{"compound": "rutile GeO2", "space_group": "P42/mnm, no. 136", "system": "fluorine–vacancy complex (F(O)–Va(Ge)), charge -2, spin 1/2, about Cs symmetry, nucleus: Ge with 6 O at 1.77 to 1.95 Å, 3.36 Å from the atom with the most spin, mean of 2 alike", "method": "r2SCAN on HSE06 geometries", "remark": "the isotropic part lacks core polarization", "isotropic ⁷³Ge hyperfine constant [MHz]": 1.91, "⁷³Ge anisotropic hf coupling A_aniso (A∥ = A_iso + 2A_aniso) [MHz]": -0.07}